formula; system; theory; remark; result
model SiOCH: methylated a-SiO2, 2.8 Si-CH3 nm⁻², 1.4 OH nm⁻²; "reaction Ru(tmm)(CO)3 → Ru(tmm)(CO)2* + CO (Ru(tmm)(CO)3 = tricarbonyl(trimethylenemethane)ruthenium) at a full inhibitor layer of bis(dimethylamino)dimethylsilane (bound by SiMe2(NMe2)2 + H* → SiC4H12N* + C2H7N; 0.7 per nm²), 1.45 nm² cell, gas at 10 Pa"; transition-state theory on rev-vdW-DF2//r2SCAN+rVV10; "not checked against measurements; a spectator ligand has slipped on or left its metal; from a constrained structure, not a true saddle; one patch of a glass that a learned potential made; the constraint may raise the top; the slab may have a lower form; the true top may be higher; with estimated vibrations"; log10[k(250 °C)/s⁻¹] for the adsorbed precursor state reacting -11.5
a-HfO2 with an OH site density of 6.7 sites/nm²; full inhibitor layer of FC6H4NH2 (bound by FC6H4NH2 + OH* → C6H5NF* + H2O), 1.19 nm² cell, 3.3 molecules per nm²; r2SCAN+rVV10; one patch of a glass that a learned potential made; "highest occupied state of the slab referenced to the vacuum level -5.16 eV; lowest unoccupied eigenvalue of the slab, aligned to the vacuum level -2.65 eV"